Computed values

* tetragonal FePt3 (I4/mmm, #139): HSE06 hybrid DFT calculated band gap 0.00 eV
* monoclinic CuAgSbO3 (Pc, #7), external pressure of 10 GPa: r²SCAN50+SOC calculated band gap 5.56 eV
* In2Ge2S7 (Fd-3m): HSE06 hybrid DFT calculated band gap 0.00 eV
* tetragonal BaPtPb3 (I4mm, #107): HSE06 hybrid DFT calculated band gap 0.00 eV
* tetragonal Mg2AuInS4 (I-42m, #121), under biaxial strain of +1% in the (001) plane: DFT (PBEsol) calculated band gap 1.08 eV
* trigonal In3P2Sb (P31m, #157): HSE06 hybrid DFT calculated band gap 0.43 eV
* monoclinic La2Sc4P2S (Cm, #8): HSE06 hybrid DFT calculated band gap 0.00 eV
* Mg2ScCd (I4/mmm): DFT (PBEsol) calculated band gap 0.00 eV
* FeCoMn (Pnma), +2% uniaxial strain along [010], other dimensions held: HSE12s calculated band gap 0.00 eV
* rhombohedral Al4ZrTi2O12 (R-3, #148): HSE06 hybrid DFT calculated band gap 4.81 eV
* trigonal TlZnSbBr6 (P312, #149), same cell size and shape as TlCdSbBr6: vdW-DF3-opt2 calculated band gap 2.59 eV
* hexagonal W4AuGeC2 (P-6m2, #187), same cell size and shape as Cr4AuGeC2: HISS calculated band gap 0.00 eV